Computed values

At the r2SCAN+rVV10 level, layered hexagonal phase of GaN containing zinc at 4.17% and titanium at 4.17% of the cation sites, constrained to stay flat (stress-free, one quasi-random Ga44Zn2Ti2N48 cell) (remark: not checked against measurements) shows an a-axis lattice constant of 3.310 angstrom and a lattice parameter c of 4.691 angstrom. According to DFT-LDA, Zn/Ta co-substituted rutile TiO$_{2}$ (1 Zn and 2 Ta per 8 f.u., each replacing one Ti) (lowest arrangement found, stress-free, space group Immm, the ideal rutile cell's axes a ≤ b, single domain at 0 K and fixed strain) (remark: the same calculation in r2SCAN+rVV10 missed its lab check; functionals disagree on whether it's polar; undoped rutile TiO2 comes out much too soft) has a lowest principal static dielectric constant of 122, a middle principal value of the diagonalised static permittivity tensor of 137 and a maximum static dielectric eigenvalue ε$_{max}$ of 560. According to GGA-PBEsol, the hop of a host Si atom into an adjacent Si vacancy in zirconium disilicide (ZrSi$_{2}$) (No. 63) (3.47 Å jump with fractional vector 0, 0.2, -0.5, from the 4c Si site whose nearest neighbor is Si at 2.39 Å to the 4c Si site whose nearest neighbor is Si at 2.60 Å) (remark: not checked against measurements) has a saddle-point energy relative to the initial state of 1.26 eV and a backward hop barrier of 1.69 eV. At the r²SCAN level, a defect pair of boron at the aluminum position and the hydrogen interstitial in aluminum nitride (AlN) (charge +1, Cs symmetry, atom: the defect's B, with 3 N and 1 H as neighbours) shows an on-site force constant along the stiffest axis (all other atoms fixed) of 26.3 eV/Å², a self-force constant along the middle principal axis with the rest of the lattice frozen of 26.0 eV/Å² and a self-force constant along the softest principal axis with the rest of the lattice frozen of 19.1 eV/Å². According to r2SCAN with HSE06 band edges + a polaron self-interaction correction, hydrogen at the oxygen position in B-tantalum pentoxide (No. 15) (on the 8f site with 2 Ta neighbours at a mean 1.92 Å) (remark: this method missed its lab check on levels) has a zero-phonon line (ZPL) for hole capture at q = 0 of 4.20 eV, a d$_{FC}$ (hole capture, initial charge state 0) of 0.69 eV, a mean phonon energy ħω for hole capture at q = 0 of 82 meV, a lower limit of the Huang-Rhys parameter for hole capture at q = 0 of 8.4, a classical barrier ΔE$_{b}$ for non-radiative hole capture in the 0 charge state of 4.50 eV and a spectral width of the emission at T = 300 K (h⁺ capture, initial q = 0) of 0.58 eV. At the one-shot HSE06 on r2SCAN+rVV10 orbitals and geometries level, the 8-cation-layer free-standing (100) slab of NaCl-type MgO (Fm-3m) (2×2 cell, with 4 HF taken up on each face per 35 Å² cell) (remark: not checked against measurements; it may have no barrier to the lower form; sensitive to the arrangement of H; only metastable; the k-mesh can miss a band edge) shows an ionisation potential referenced to the higher of the two faces' vacuum levels of 9.51 eV, an IE (lower-E$_{vac}$ face) of 7.14 eV, a χ (face with higher E$_{vac}$) of 3.52 eV, a depth of the conduction band minimum below the lower of the two surface vacuum levels of 1.15 eV and a computed band gap (counting any surface states) of 6.00 eV. According to r2SCAN on HSE06 geometries, copper at the silicon position in zinc-blende Si$_{0.5}$Ge$_{0.5}$ (an ordered alloy, charge -2, spin 1/2, about Cs symmetry, nucleus: Ge with 1 Cu at 2.32 Å and 3 Si at 2.37 to 2.42 Å, 3.72 Å from the atom with the most spin, mean of 2 alike) has an atomic spin population (Voronoi partitioning) of 0.057 electrons. According to r²SCAN, an O atom (bonded to 4 In; 3.52 Å from the defect) at interstitial H (charge -1; as a hydroxyl; nearest metals In at 2.5 Å, Ga at 2.5 Å, In at 2.6 Å, In at 2.6 Å and In at 2.9 Å) in amorphous In-Ga mixed oxide with a molar In-to-Ga ratio of 2:1 (remark: not checked against measurements; a learned potential made the glass; it may ionize in a larger cell; metals trap two of the electrons, and in HSE06 such forms are almost never as stable as charge +1; includes a lasting rearrangement of the glass; without the cell's charged background, about 0.2 eV higher per unit of positive charge; with the core hole its sign may differ) has an initial-state O 1s core-level shift (CLS) from the mean O binding energy in the defect-free film of -0.40 eV and an initial-state oxygen 1s core-electron binding energy minus that of the same atom without the defect of -0.18 eV. At the HSE06 on r2SCAN geometries level, an O atom (bonded to 3 In and 1 Zn; 2.59 Å from the defect) at an O vacancy holding one H (charge -1; as H on metal; the missing O was bonded to 3 In and 1 Zn; nearest metals In at 1.9 Å, Zn at 2.3 Å, In at 2.3 Å, In at 2.5 Å and In at 3.7 Å) in amorphous In-Ga-Zn oxide (In:Ga:Zn = 5:1:3) (remark: such values missed their lab check; a learned potential made the glass; it may ionize in a larger cell; metals trap two of the electrons, and in HSE06 such forms are almost never as stable as charge +1; the sign means little, as η is near 1) shows a ¹⁷O quadrupole coupling C_Q (eQV_zz/h) of -1.27 MHz. According to ωB97X-D3(BJ), gaseous GeCl4(py) (name: tetrachloro(pyridine)germanium) has a net Hirshfeld charge on the Ge atom of 0.41 e, a minimum Hirshfeld charge on a single Cl atom of -0.20 e, a highest Hirshfeld charge on any Cl atom of -0.14 e and a Hirshfeld charge on the pyridine ligand of 0.19 e. At the r²SCAN level, an O atom (bonded to 2 In and 1 Ga; 3.00 Å from the defect) at an O vacancy (charge 0; the missing O was bonded to 1 In and 1 Ga; nearest metals In at 1.6 Å, Ga at 1.6 Å, In at 3.2 Å, Zn at 3.6 Å and Ga at 3.8 Å) in a-InGaZnO$_{4}$ at a low density of 4.75 g/cm³ (remark: such values missed their lab check; a learned potential made the glass) shows a ¹⁷O quadrupole coupling C_Q (eQV_zz/h) of -4.34 MHz and an electric field gradient asymmetry parameter of 0.86. According to ωB97M-V//ωB97X-D3(BJ), the gas-phase EI fragmentation SF$_{2}$Br + e⁻ → [SFBr]⁺ + F + 2e⁻ (remark: not checked against measurements) has a thermochemical reaction threshold ΔE(0 K) of 11.55 eV. According to collision-limit rate theory on PBE0-D3(BJ)//ωB97X-D3(BJ), the homogeneous gas reaction in which TiBr$_{4}$ and AlI$_{3}$ swap ligands to yield TiBr$_{3}$I and AlBrI$_{2}$ (remark: not checked against measurements; no saddle was found, and the real rate may be far lower) has an upper bound on log10(k$_{∞}$/cm³ molecule⁻¹ s⁻¹) at 100 °C of -9.9, an upper bound on log10(k$_{∞}$/cm³ molecule⁻¹ s⁻¹) at 200 °C of -9.8, an upper bound on log10(k$_{∞}$/cm³ molecule⁻¹ s⁻¹) at 300 °C of -9.8 and an upper bound on log10(k$_{∞}$/cm³ molecule⁻¹ s⁻¹) at 400 °C of -9.7. According to r²SCAN, hcp Ru Σ7 (21$\bar{3}$0)[0001] symmetrical tilt grain boundary with Ti impurity (substituting for Ru 0.8 Å from the boundary plane, one solute atom per 0.61 nm²) (remark: this method missed its lab check) has a solute binding energy relative to a substitutional site in bulk Ru, negative if bound of -0.42 eV. According to ωB97X-D3(BJ), gaseous GeMe(NH2)2⁻ (singlet, anion of: diamido(methyl)germanium) has a ZPE of 2.335 eV. At the r2SCAN+rVV10 level, a free-standing ($\bar{1}$01) slab of monoclinic (P21/c) Hf$_{0.5}$Zr$_{0.5}$O$_{2}$ with 8 cation layers (Hf and Zr in alternate planes, with 3 NH3 taken up on each face per 35 Å² cell) (remark: not checked against measurements; some molecules are loosely bound and turn easily; sensitive to the arrangement of H) shows a magnitude of the vacuum-level step across the film of 0.00 eV and an ionization energy shift with respect to the bare film (referenced to the bulk band edge, average of both faces) of -1.84 eV.